DFT results

1. bilayer with WSSe on top of PtSeTe: r2SCAN+rVV10 E$_{bind}$ 15.82 meV/Å^2, vertical distance between the layers 3.704 Å, interface dipole barrier 0.001 eV
2. RhGa in contact with β-Ga$_2$O$_3$ (010): r2SCAN interfacial energy 1.55 J/m^2
3. orthorhombic SiSe$_2$ (010)/cubic InP (100) interface: r2SCAN+rVV10 separation work 0.37 J/m^2, d$_{min}$ (film–substrate) 3.15 Å, potential step due to the interface dipole -0.77 eV
4. Mg on c-BN(110): r2SCAN interfacial energy 3.00 J/m^2
5. α-W (110)/orthorhombic Ta$_3$N$_5$ (110) interface: r2SCAN+rVV10 d$_{min}$ (film–substrate) 2.08 Å, potential step due to the interface dipole 0.85 eV
6. Pt in contact with CdTe (110): r2SCAN with HSE06 band edges (remark: this method failed a lab check: a barrier's change between two contacts on one III–V crystal; this method failed a lab check: a barrier's change between two nitrides or other such compounds on Si or Ge) n-type Schottky barrier height 0.12 eV, p-type Schottky barrier height 1.12 eV [lab value: Pt on CdTe: Schottky barrier for electrons 0.89 eV (300 K, n-type, highest reported value), Schottky barrier for holes 0.75 eV (p-type)]
7. X$_1$-La$_2$SiO$_5$ (010)/cubic ScPdSb (100) interface: r2SCAN+rVV10 separation work 0.99 J/m^2, d$_{min}$ (film–substrate) 2.00 Å, potential step due to the interface dipole -1.32 eV
8. YB$_{12}$ in contact with InAlAs$_2$ (110): r2SCAN interfacial energy 1.84 J/m^2